With PBEsol on rescaled r²SCAN geometries, we obtain for a self-supporting film (orientation (110), thickness 0.99 nm) of Al₂Cu (space group No. 140) (9-layer slab, Al-terminated on both sides, outermost Al–Al interlayer spacing 1.35 Å before relaxation, ordered H adlayer on the top surface at 4.9 atoms/nm²) (remark: not checked against measurements) an adsorption energy per H atom (against ½ H2, negative if bound, without zero-point energy) of -0.36 eV.

With r2SCAN meta-GGA, we obtain for oxygen vacancy near the a-SiO₂/a-InGaZnO₄ interface (model 2) (3.4 Å into the amorphous InGaZnO4 from interface 2, total charge +1, reaction: H in the O vacancy → the vacancy + H on a nearby anion) (remark: one path at one site in one model; an end point may not be fully relaxed; only H's modes are counted; not checked against measurements) a zero-point correction to the forward barrier (with hydrogen) of -0.047 eV, a zero-point correction to the forward barrier (with deuterium) of -0.033 eV, a zero-point correction to the reverse barrier (with hydrogen) of -0.203 eV, a zero-point correction to the reverse barrier (with deuterium) of -0.143 eV, a zero-point correction to the reaction energy (with hydrogen) of 0.156 eV and a zero-point correction to the reaction energy (with deuterium) of 0.110 eV.

With r²SCAN on HSE06 geometries, we obtain for the point defect N_O in bixbyite O₃Y₂ (charge +2, spin 1/2, about C1 symmetry, nucleus: Y with 6 O at 2.16 to 2.56 Å, 3.43 Å from the atom with the most spin, mean of 2 alike) a net spin on the atom (in its Voronoi cell) of 0.004 electrons.

With scalar-relativistic r²SCAN, we obtain for an isolated Kr⁰–Ir⁰ atom pair (collision treated classically, repulsive wall only, lowest state found, as a function of relative translational energy) (remark: not checked against measurements) a momentum-transfer cross section (at 100 eV) of 4.95 Å², a momentum-transfer cross section (at 300 eV) of 3.25 Å², a momentum-transfer cross section (at 1000 eV) of 1.86 Å² and a momentum-transfer cross section (at 3000 eV) of 1.02 Å².